First-principles data

Task: estimate the HSE06 hybrid DFT result for the (001) surface of InCrO3 in Pnma (5.2 Å film) (remark: not the ground state).
Answer: max. atomic spin moment ms 2.540 Bohr magnetons

Task: estimate the r²SCAN+rVV10 result for a chlorine dopant on an oxygen site (Cl_O) in K3MoO3F3 in R3, No. 146 (substituted fraction x = 1/12) (remark: doubtful: the result may have an error that comes from the set-up or the analysis).
Answer: max. atomic spin moment ms 0.503 Bohr magnetons

Q: What does r²SCAN+rVV10 give for the (110) Cs2RbFeF6 surface in Fm-3m, No. 225 (13.0 Å thick layer)?
A: The max. atomic spin moment ms is 4.169 Bohr magnetons.

Task: estimate the TPSS result for Mg15PTe16 in R3m, No. 160.
Answer: max. atomic spin moment ms 0.279 Bohr magnetons

Q: What does r2SCAN meta-GGA give for La2NiRuO6 in P2_1/c, No. 14?
A: The max. atomic spin moment ms is 1.659 Bohr magnetons.

Q: What does DFT (PBEsol) give for the (0001) rhombohedral neodymium oxide fluoride surface in R-3m, No. 166 (19.5 Å thick layer) (remark: doubtful: the run may have ended in a false, metastable or unconverged electronic or spin state)?
A: The max. atomic spin moment ms is 2.894 Bohr magnetons.

Task: estimate the SCAN+rVV10 result for Na2MnSnSe4 in I-4, No. 82.
Answer: max. atomic spin moment ms 4.362 Bohr magnetons

Task: estimate the PBEsol+SOC result for the (100) Zn2Cr3O8 surface in C2/m, No. 12 (9.5 Å thick layer).
Answer: max. atomic spin moment ms 2.027 Bohr magnetons and maximum absolute site-resolved orbital moment m_orb 0.053 Bohr magnetons

Q: What does DFT-LDA give for dysprosium orthoniobate in C2/c, No. 15?
A: The max. atomic spin moment ms is 4.883 Bohr magnetons.

Q: What does HISS give for Hf2Ti3VN6 in Pm, No. 6?
A: The max. atomic spin moment ms is 2.143 Bohr magnetons.

Task: estimate the DFT (PBEsol) result for cubic Laves phase YbCo2 (remark: 4f moments left out).
Answer: max. atomic spin moment ms 0.951 Bohr magnetons

Task: estimate the r2SCAN meta-GGA result for the (110) Y2CoZn surface in P4/mmm, No. 123 (4.8 Å thick layer).
Answer: max. atomic spin moment ms 1.112 Bohr magnetons

Task: estimate the DFT (PBEsol) result for the (11-20) La2FeSnO6 surface in R-3, No. 148 (8.7 Å thick layer) (remark: not the ground state).
Answer: max. atomic spin moment ms 3.714 Bohr magnetons

Q: What does WC give for MgMnC2O6 in R-3, No. 148?
A: The max. atomic spin moment ms is 4.197 Bohr magnetons.

Task: estimate the HSE06 hybrid DFT result for the (100) orthorhombic yttrium nickelate perovskite surface (5.5 Å thick layer).
Answer: max. atomic spin moment ms 0.916 Bohr magnetons

Task: estimate the DD-r²SCANH result for a neutral missing cesium atom (v_Cs) in Cs2K2HgAs2 in R-3m, No. 166 (calculated in a cell of 28 atoms).
Answer: max. atomic spin moment ms 0.096 Bohr magnetons